{"formula": "gaseous Ti(C9H20N3)2Cl2 (C9H20N3 has SMILES CCN=C([N-]C(C)(C)C)N(C)C)", "case": "from the crystal with space group P21/c, 4 formula units per primitive cell, hypothetical packing copied from the Zr analogue, an ordered model of a disordered crystal", "xc": "rev-vdW-DF2", "dipole moment [D]": 7.17, "average Ti–Cl bond length [angstrom]": 2.300, "average Ti–N bond length [angstrom]": 2.100}
{"formula": "Mo self-diffusion along the coincidence interface of Mo(110) with two sheets of graphene", "case": "matched at 16:22 surface cells, rotated by 6.2°, graphene strained by -0.1% and -2.6%", "xc": "RPBE+D4", "remark": "the same calculation in r2SCAN missed its lab check; an idealized interface; its electronic state is unsure; its dispersion energy is unsure", "formation energy of a Mo vacancy, E_f^vac [eV]": 1.43, "molybdenum self-interstitial formation energy [eV]": 3.09}
{"formula": "aqueous cleavage of the Ga-O bond of Ga(OH)2(H2O)-OIn(OH)2(H2O) (a cluster model of an oxide of In, Ga, Zn or Sn, such as IGZO or ITO) by H2O2 (keeping its O-O bond)", "case": "explicit solvation by 3 further H2O, 1 mol dm⁻³ etchant, mechanism in which the metal first coordinates the new ligand", "xc": "LC-ωPBE-D3(BJ)/SMD//B3LYP-D4", "remark": "this method missed its lab check; includes the metal's uptake of water; the metal may hold too few waters; forms with a further bridge, which can be much lower, were left out", "ΔG of the reactant complex vs. separated reactants (25 °C) [kJ mol⁻¹]": -41.8, "Gibbs free energy of the first transition state (Ga-O bond formation and H transfer) relative to the separated reactants at 25 °C [kJ mol⁻¹]": -23.0, "ΔG(INT) relative to isolated reactants (bond unbroken, new metal-bound group other than H₂O, T = 25 °C) [kJ mol⁻¹]": -35.1, "Gibbs free energy of TS2 (Ga–O bond cleavage) relative to the separated reactants at 25 °C [kJ mol⁻¹]": 0.8, "Gibbs energy ΔG of the post-reactive complex relative to the reactants at infinite separation (25 °C) [kJ mol⁻¹]": -20.1}
{"formula": "cleavage of SiH3N(CH3)2* into SiH2N(CH3)2* and H* on NiSi(111) with Ni/Si termination and 1.9 preadsorbed Cp per nm²", "case": "periodic surface cell of 1.54 square nanometres", "xc": "harmonic transition-state theory on r²SCAN+rVV10//rev-vdW-DF2", "remark": "the same calculation in rev-vdW-DF2 missed its lab check on clean surfaces' barriers; an adsorbed state may be short-lived; the saddle has no imaginary mode on a rigid slab; the saddle is mainly another motion than the bond's breaking; may be too fast, as any rise to the separated fragments isn't counted", "log10 of the forward rate coefficient in s⁻¹ at 200 °C": 11.5, "log10 of the forward rate coefficient in s⁻¹ at 300 °C": 11.7, "log10 of the forward rate coefficient in s⁻¹ at 400 °C": 11.8}
{"formula": "elementary step CH3OH* ⟶ CH3O* + H* on a Ru(10-15) surface precovered with 4-isopropyltoluene at 0.6 nm⁻²", "case": "1.69 nm² cell, cymene: p-cymene", "xc": "rev-vdW-DF2", "remark": "the search may have missed a lower arrangement of the layer", "d(O–H) at the transition state for the bond being cleaved [angstrom]": 1.33, "ν_imag of the transition state (magnitude, slab frozen) [cm⁻¹]": 1279, "net charge on the adsorbate at the saddle point (Bader partitioning) [e]": -0.32, "ZPVE correction to the forward barrier height [eV]": -0.22}
{"formula": "Si2Zr", "sg": "Cmcm, orthorhombic", "case": "P diffusing interstitially, P displacing Si from its lattice site at rest, top saddle point for migration within (010), 4 Si + 4 Zr neighbours, Si host atoms off their ideal sites", "xc": "r2SCAN", "lowest of the three local vibrational mode energies of P (host atoms fixed) [meV]": 26, "second-lowest of the three local vibrational mode energies of P (host atoms fixed) [meV]": 27, "highest P vibrational frequency ħω in the rigid-lattice approximation [meV]": 35}
{"formula": "silicon (100) (clean p(2×2) buckled-dimer starting surface, added fluorine coverage 13.5 nm⁻²)", "case": "one impact of a neutral 25 eV Ne atom, perpendicular incidence, path 0.72 Å from F lying 1.0 Å above the top and 1.81 Å from Si lying 0.2 Å below the top, slab temperature 0 K, at the time of largest force on the projectile", "xc": "r²SCAN molecular dynamics", "remark": "one trajectory, not a mean", "net force on the projectile [eV/Å]": 40.1, "distance between the projectile and the nearest F atom [angstrom]": 1.33, "projectile depth coordinate measured from the host's highest atom (positive into the solid) [angstrom]": -1.90, "projectile KE [eV]": 12.60}
{"formula": "amorphous HfO2 with 6.7 OH per nm²", "case": "band of the bend of OH bonded to two Hf (the 2nd highest in wavenumber of 6 such; one mode per cell) at the reacting site before the step O-H* + O-HfCl3* → (O)2HfCl2* + HCl (earlier: HfCl4 binds at O-H and loses Cl as HCl), 1.2 nm² cell", "xc": "PBEsol", "remark": "such values missed their lab check in r2SCAN+rVV10; one small patch, and a learned potential made the glass", "vibrational frequency in the harmonic approximation [cm⁻¹]": 958}
{"formula": "reaction Hf(N(CH3)2)3(NH3)* → Hf(N(CH3)2)2(NH3)* + N(CH3)2* on Hf/N-terminated HfN(100)", "xc": "RPBE//rev-vdW-DF2", "activation energy from the adsorbed reactant [eV]": 0.51}
{"formula": "oxygen vacancy near the a-Hf0.5Zr0.5O2/a-SiO2 interface", "case": "depth in a-Hf0.5Zr0.5O2 = 0.3 Å, relative to interface 1", "xc": "HISS", "remark": "one site in one model; a lower structure may be missing; the same calculation in HSE06 missed its lab check", "+2/0 trap level above the valence band edge of amorphous Hf0.5Zr0.5O2 [eV]": 3.82}
{"formula": "Ge–O bond cleavage in Ge(OH)3-OSiH3 (a cluster model of SiGe oxide) by aqueous HF2⁻", "case": "extra explicit waters: 6, etchant: 1 M, mechanism: associative", "xc": "ωB97M-V/C-PCM//B3LYP-D4", "remark": "this method missed its lab check; the change with temperature is unreliable", "log10 of the per-bond transition state theory rate in s⁻¹ at 80 °C in 1 M etchant": 6.4}
{"formula": "unsupported (0001) film of hexagonal (P-3m1) La2O3, 6 cation layers thick", "case": "indexed on a 3.9 × 3.9 × 6.1 Å cell, 2×2 cell, bare, doped with 1 Si for La and 1 N for O per 53 Å² cell, dopants in the middle layers", "xc": "r²SCAN+rVV10", "remark": "not checked against measurements", "d_min(Si–N) [angstrom]": 1.75, "average change in the vectors between bonded atoms far from any dopant [angstrom]": 0.15}
{"formula": "amorphous In-Ga oxide (In:Ga = 1:5)", "case": "O atom (bonded to 2 Ga; to 1 In and 2 Ga without the defect; 3.68 Å from the defect) at interstitial H (charge +1; as a hydroxyl; nearest metals Ga at 2.4 Å, Ga at 2.5 Å, Ga at 2.7 Å, Ga at 2.7 Å and In at 3.5 Å)", "xc": "r2SCAN", "remark": "such values missed their lab check; a learned potential made the glass; includes a lasting rearrangement of the glass; the sign means little, as η is near 1", "¹⁷O NMR quadrupolar coupling parameter C_Q [MHz]": -4.97, "EFG asymmetry parameter η": 0.94}
{"formula": "Ge", "sg": "Fd-3m, cubic", "case": "substitutional Ag on the Ge site at the 90° Shockley partial dislocation, Burgers vector 1/6⟨112⟩, line along ⟨110⟩, glide plane (111), core structure: glide set, with the double-period reconstruction, one defect per 16.1 Å of line", "xc": "dielectric-dependent r²SCAN hybrid on r²SCAN geometries", "remark": "the same calculation in r2SCAN missed its lab check in Si; an electronic state is unsure", "dislocation binding energy of the defect with charge -1, positive if attractive [eV]": 1.36}
{"formula": "amorphous InGaZnO_x (In/Ga/Zn molar ratio 1/3/6)", "case": "O atom (bonded to 1 In and 3 Zn; 2.81 Å from the defect) at an O vacancy with one H 3.6 Å away (charge -1; as H on metal; the missing O was bonded to 4 Zn; the metals nearest to the vacant site are Zn at 1.6 Å, In at 1.6 Å, Zn at 1.9 Å, Zn at 3.3 Å and Zn at 3.5 Å)", "xc": "LAK on r²SCAN geometries", "remark": "such values missed their lab check; a learned potential made the glass; metals trap two of the electrons, and in HSE06 such forms are almost never as stable as charge +1", "¹⁷O NMR quadrupolar coupling parameter C_Q [MHz]": -1.46}
{"formula": "pre-reaction complex of the gas-phase insertion Ta(CH3)3Cl2 + SiCl2 → Ta(SiCl3)(CH3)3Cl", "case": "in the singlet electronic state", "xc": "ωB97M-V//ωB97X-D3(BJ)", "remark": "not checked against measurements", "H(298 K) − ΣH(free reactants, 298 K) [kJ mol⁻¹]": -15.3}
{"formula": "short-circuited Pt(111)/Hf0.5Zr0.5O2(111)/Pt(111) capacitor with the film in the ferroelectric Pca2_1 phase", "case": "6 cation planes thick, ordered alloy, fcc Pt strained to fit the film, abrupt single-domain model, polarization counted from cubic fluorite, with 1/2 O added for each outermost cation at its top interface, polarized toward the top interface", "xc": "RPBE on r²SCAN+rVV10 geometries", "remark": "not checked against measurements; an electrode reconstructed; the film became distorted at an interface; an electrode reconstructed in the reference capacitor", "change in conduction band offset at the top electrode relative to the stoichiometric interface [eV]": 1.08}
{"formula": "SrF2 (bulk)", "sg": "Fm-3m", "case": "etch reaction SrF2(s) + 2 iPrOH(g) → Sr(OiPr)2(g) + 2 HF(g)", "xc": "r²SCAN+rVV10", "overall reaction energy per removed atom [eV]": 6.04}
{"formula": "hydroxylated α-cristobalite SiO2(101) with 4.9 single silanols per nm²", "case": "reaction O-Ni(C5H5)* + H2O → O-Ni(OH)* + CpH (co-reactant's ligand exchange; following O-H* + NiCp2 → O-Ni(C5H5)* + CpH; the grafted Ni is bonded to one O of the surface), 1.63 nm² simulation cell", "xc": "r²SCAN+rVV10", "remark": "not checked against measurements", "adsorption energy before reaction, E(adsorbed) − E(separated) [eV]": -0.84, "reaction energy from separated reactants to separated products [eV]": 0.71, "product-complex energy relative to the separated reactants (products adsorbed, not yet desorbed) [eV]": -0.04, "energy required to desorb the gaseous product [eV]": 0.75}
{"formula": "AlF3", "case": "primary knock-on fluorine atom, α-AlF3, 2 Al neighbours, 176-atom supercell at 0 K, PKA ≈3° off a bond axis pointing away from that neighbour, 29° from the closest bond direction, 57° from c, impact parameter 0.8 Å with the F atom 5.0 Å ahead", "xc": "r²SCAN molecular dynamics", "max. PKA displacement (E_PKA = 11.9 eV) [angstrom]": 1.38, "max. PKA displacement (E_PKA = 14.3 eV) [angstrom]": 1.58, "max. PKA displacement (E_PKA = 17.2 eV) [angstrom]": 1.77, "max. PKA displacement (E_PKA = 20.6 eV) [angstrom]": 1.91, "max. PKA displacement (E_PKA = 24.8 eV) [angstrom]": 2.03, "max. PKA displacement (E_PKA = 29.7 eV) [angstrom]": 2.20}
{"formula": "the reaction H2O2* → OOH* + H* on Ir(111) precovered with 2.5 Me-amd per nm²", "case": "1.61 nm² cell, Me-amd: N,N'-dimethylacetamidinate", "xc": "optB88-vdW//rev-vdW-DF2", "remark": "the same calculation in rev-vdW-DF2 missed its lab check on clean surfaces' barriers; an adsorbed state may be short-lived", "reverse barrier referenced to the products adsorbed separately [eV]": 0.58}
{"formula": "amorphous In-Ga oxide (In:Ga = 1:2)", "case": "O atom (neighbours Ga at 1.84 Å (which has 4 O), Ga at 1.86 Å (4 O), Ga at 1.99 Å (4 O); H at 2.28 Å; 2.28 Å from the defect) at an O vacancy holding one H (charge +1; as H on metal; the missing O was bonded to 3 Ga; nearest metals Ga at 1.7 Å, Ga at 1.9 Å, Ga at 2.2 Å, In at 3.2 Å and Ga at 3.7 Å)", "xc": "HSE06 ΔSCF on r²SCAN geometries", "remark": "not checked against measurements; a learned potential made the glass; includes a lasting rearrangement of the glass; without the cell's charged background, about 0.2 eV higher per unit of positive charge", "O 1s binding energy relative to the average for oxygen in the defect-free film [eV]": 0.57}
{"formula": "clean (001) surface of anatase TiO2 with 3.1 O nm⁻² exchanged for Cl at a ratio of 2 Cl per O", "case": "reaction O(surface) + 2 HCl(g) → 2 Cl(surface) + H2O(g), in-plane supercell area: 1.28 nm2", "xc": "rev-vdW-DF2//r²SCAN+rVV10", "remark": "not checked against measurements; a rebuilt layer, which a real surface needn't reach; the starting surface has a lower form", "coverage-averaged reaction energy, 1.6 nm⁻² → this coverage [eV]": -0.83}
{"formula": "amorphous gallium zinc oxide with an atomic Ga:Zn ratio of 2:1", "case": "Ga atom (with a share of the trapped electrons; neighbours O at 1.85, 1.90 and 1.94 Å; H at 1.94 Å; nearest metal Ga at 2.45 Å; 1.68 Å from the defect) at an O vacancy holding one H (charge -1; as H on metal; the missing O was bonded to 3 Ga; nearest metals Ga at 1.7 Å, Ga at 1.8 Å, Ga at 2.2 Å, Zn at 2.9 Å and Ga at 3.1 Å)", "xc": "LAK ΔSCF on r²SCAN geometries", "remark": "not checked against measurements; a learned potential made the glass; metals trap two of the electrons; without the cell's charged background, about 0.2 eV higher per unit of positive charge", "Ga 2p binding energy relative to the average for gallium in the defect-free film [eV]": -0.42}
{"formula": "wurtzite GaN", "sg": "P63mc", "case": "F on N's site next to S on N's site, net spin 0 μB at charge +3 and 1 μB at charge +2, in a metastable form at charge +3", "xc": "HSE06", "remark": "one charge is never the lowest (negative U); the pair isn't bound at some charges; one vibration describes it poorly; from an extrapolated curve; such values missed their lab check", "Huang–Rhys factor S for relaxation in charge state +2 from the geometry of charge state +3": 37}
{"formula": "amorphous ZrF4 model", "case": "ligand transfer F* + SiHCl(CH3)2 → Cl* + SiHF(CH3)2, which hands Cl to a top Zr atom (originally bonded to 6 F), in-plane supercell area: 1.39 nm2", "xc": "RPBE//r²SCAN+rVV10", "remark": "r2SCAN+rVV10 missed its lab check on barriers; one site of one small amorphous model", "ΔE‡ relative to the adsorbed state [eV]": 0.50, "transition state energy with respect to the separated reactants [eV]": 0.93, "transition-state energy relative to the adsorbed products [eV]": 0.65, "highest overall barrier between any state and a later state, with the desorption step counted [eV]": 0.93}
{"formula": "amorphous InGaZnO_x (In/Ga/Zn molar ratio 3/2/1)", "case": "In atom (bonded to 5 O; 3.66 Å from the defect) at an O vacancy with one H 3.5 Å away (charge -1; as H on metal; the missing O was bonded to 1 Ga and 3 Zn; the metals nearest to the vacant site are Zn at 1.5 Å, Ga at 1.7 Å, Zn at 2.0 Å, In at 3.3 Å and Ga at 3.5 Å)", "xc": "r2SCAN", "remark": "not checked against measurements; a learned potential made the glass; metals trap two of the electrons, and in HSE06 such forms are almost never as stable as charge +1; without the cell's charged background, about 0.2 eV higher per unit of positive charge; with the core hole its sign may differ", "In 1s XPS binding energy shift (initial-state approximation) referenced to the mean of all In sites in the defect-free film [eV]": -0.29, "initial-state chemical shift of the In 1s XPS binding energy from the same atom's defect-free value [eV]": 0.11}
{"formula": "an As vacancy with added Cl near the interface of Al2O3 on cation-terminated In0.5Ga0.5As(001)", "case": "2.0 Å into the In0.5Ga0.5As from interface 1, the upper cation-terminated (001) face of In0.5Ga0.5As against Al2O3", "xc": "r2SCAN", "remark": "one site in one model; includes a wider rearrangement of the stack; not checked against measurements", "passivation reaction energy Er (products minus reactants) using Cl2 molecules as the reference, with the Fermi level halfway between the In0.5Ga0.5As band edges [eV]": -2.23, "passivation reaction energy (negative if exothermic) from HCl, releasing 1/2 H2, Fermi level at mid-gap of In0.5Ga0.5As [eV]": -1.26}
{"formula": "bixbyite (Ia-3) Y2O3 with a hydroxylated (111) face carrying bridging OH at an areal density of 3.1 nm⁻²", "case": "Hf atom (in Cl3Hf; bonded to 3 Cl, and to 3 O of the surface) of reacted HfCl4 (split into Cl3Hf (on O and Y) and Cl (on Y)), areal coverage of 0.52 per square nanometer", "xc": "PBEsol ΔSCF on r²SCAN+rVV10 geometries", "remark": "its lab check passed, but had no case like this; its calibration, in a metal, may not carry over; other products may be lower; less sure for a transition metal in a compound", "binding energy Eb of the hafnium 4f7/2 level with respect to the vacuum level of the surface without adsorbates (calibrated to one measured line) [eV]": 19.87}
{"formula": "a-InGaZnO4 with OH coverage of 6.9 nm⁻²", "case": "Mo atom (in a molecule with no bond to the surface; bonded to 6 C) of intact adsorbed Mo(CO)6, areal coverage of 0.86 per square nanometer", "xc": "HSE06 ΔSCF on r²SCAN+rVV10 geometries", "remark": "not checked against measurements; one small patch, and a learned potential made the glass; the surface is metastable, as it has a lower form; less sure for a transition metal in a compound", "Mo 3d5/2 binding energy shift referenced to Mo bonded to 6 C in gaseous molybdenum hexacarbonyl [eV]": -1.13}
{"formula": "an extra Mn atom in amorphous Al2O3", "case": "charge +3, Fermi level at mid-gap, mean over cells' lowest sites", "xc": "PBEsol on r²SCAN geometries", "remark": "not checked against measurements; a learned potential made the glass; the glass settled further in some cells", "E_sol vs. bulk Mn [eV]": 1.82, "solution energy relative to a free Mn atom [eV]": -2.73}
{"formula": "gaseous BMe3(AsH3)", "case": "name: (arsine)trimethylboron", "xc": "G0W0@ωB97X-D3(BJ)//ωB97X-D3(BJ)", "remark": "not checked against measurements", "EB of occupied level 8 (numbered from the HOMO, degenerate levels grouped) [eV]": 20.6, "EB of occupied level 9 (numbered from the HOMO, degenerate levels grouped) [eV]": 21.9, "EB of occupied level 10 (numbered from the HOMO, degenerate levels grouped) [eV]": 23.2}